Compound, Symmetry, Method, Remark, Bulk over shear modulus, Longitudinal sound speed [km/s], Transverse sound speed [km/s], Mean sound speed [km/s], Debye temperature [K], Minimum lattice thermal conductivity [W/(m K)]
CaYMgIn, F-43m, r2SCAN, "metallic, and in good metals electrons carry most of the heat", 1.49, 4.52, 2.69, 2.98, 293, 0.60
La3Zn2In4, "C2/m, monoclinic", r2SCAN, "metallic, and in good metals electrons carry most of the heat", 1.58, 3.93, 2.30, 2.55, 253, 0.53
La3CTe, "Pnma, orthorhombic", r2SCAN+rVV10, "metallic, and in good metals electrons carry most of the heat", 1.76, 3.76, 2.14, 2.38, 234, 0.49
Hf4C2Bi, R-3m, r2SCAN, "metallic, and in good metals electrons carry most of the heat", 2.32, 4.10, 2.15, 2.40, 275, 0.69
Ag5Zn, "P-62m, hexagonal", r2SCAN, "metallic, and in good metals electrons carry most of the heat", 3.82, 3.75, 1.65, 1.86, 217, 0.60
C16H20S2Si2, "P21/c, monoclinic", r2SCAN+rVV10, -, 1.74, 3.72, 2.12, 2.36, 320, 0.92
Co2Ta11Se8, "Pnnm, orthorhombic", r2SCAN, "metallic, and in good metals electrons carry most of the heat", 1.83, 3.63, 2.04, 2.27, 252, 0.60
Sc3CS2, Immm, r2SCAN, "metallic, and in good metals electrons carry most of the heat", 1.35, 8.04, 4.91, 5.42, 639, 1.6
ZnV3O7, P-1, r2SCAN+U, -, 2.35, 5.58, 2.90, 3.25, 431, 1.3
V3FeRu4, "R-3m, rhombohedral", r2SCAN, "metallic, and in good metals electrons carry most of the heat", 2.53, 6.35, 3.23, 3.62, 455, 1.3
CsCu3S2, "P-3m1, trigonal", r2SCAN+rVV10, -, 2.04, 2.93, 1.60, 1.78, 178, 0.39
Co2As, Amm2, r2SCAN, "metallic, and in good metals electrons carry most of the heat", 2.42, 5.48, 2.83, 3.17, 411, 1.2
BiZrTaO6, "P-31c, trigonal", r2SCAN, -, 2.16, 5.56, 2.98, 3.32, 412, 1.1
barium platinate (BaPtO3), "P63cm, hexagonal", r2SCAN, -, 2.03, 3.99, 2.18, 2.43, 290, 0.75
Sc4ZrCo, "C2/m, monoclinic", r2SCAN, "metallic, and in good metals electrons carry most of the heat", 1.66, 5.28, 3.05, 3.39, 363, 0.82
InVSe2, "P-6m2, hexagonal", r2SCAN, "metallic, and in good metals electrons carry most of the heat", 1.94, 3.45, 1.91, 2.13, 224, 0.51
C9H8MgN2O6, "Cc, monoclinic", r2SCAN+rVV10, -, 2.25, 4.45, 2.35, 2.63, 370, 1.1
CoU2O6, P321, r2SCAN+U, -, 2.63, 5.14, 2.58, 2.89, 362, 1.0
Ba2IrSbN, "P4/mmm, tetragonal", r2SCAN+rVV10, "metallic, and in good metals electrons carry most of the heat", 1.88, 3.96, 2.21, 2.46, 243, 0.51
antiperovskite Sr3SnO, -, r2SCAN+rVV10, -, 1.22, 4.65, 2.91, 3.20, 319, 0.65
AgGaIBr3, "P1, triclinic", r2SCAN+rVV10, -, 2.73, 2.04, 1.01, 1.14, 106, 0.22
La4Cu3Zn, "Pmm2, orthorhombic", r2SCAN, "metallic, and in good metals electrons carry most of the heat", 4.00, 3.20, 1.39, 1.57, 159, 0.39
Ba5Cr3O12F, P63, r2SCAN+U, -, 2.40, 4.58, 2.37, 2.65, 304, 0.77
CuScZrS4, "Imma, orthorhombic", r2SCAN, -, 2.24, 5.93, 3.14, 3.51, 383, 0.91
Ba5V3O12F, P63/m, r2SCAN, -, 2.34, 4.69, 2.45, 2.74, 312, 0.78
C17H18O2, "P21, monoclinic", r2SCAN+rVV10, -, 3.56, 3.63, 1.64, 1.85, 265, 0.89
Y2NiSn2, "C2/m, monoclinic", r2SCAN, "metallic, and in good metals electrons carry most of the heat", 1.95, 4.57, 2.52, 2.81, 293, 0.66
zinc-blende Sn0.5Ge0.5, -, r2SCAN, -, 1.50, 4.32, 2.56, 2.84, 276, 0.56
Cu4Au3, "Immm, orthorhombic", r2SCAN, "metallic, and in good metals electrons carry most of the heat", 4.07, 3.85, 1.66, 1.87, 231, 0.68
CrMn3As4, "P2/m, monoclinic", r2SCAN, "metallic, and in good metals electrons carry most of the heat", 1.39, 4.53, 2.75, 3.03, 349, 0.83
Y2Pt2O7, Fd-3m, r2SCAN, -, 2.05, 6.39, 3.48, 3.88, 504, 1.4
Fe3Ni12Ge, "P4/mmm, tetragonal", r2SCAN, "metallic, and in good metals electrons carry most of the heat", 2.05, 6.23, 3.38, 3.77, 507, 1.5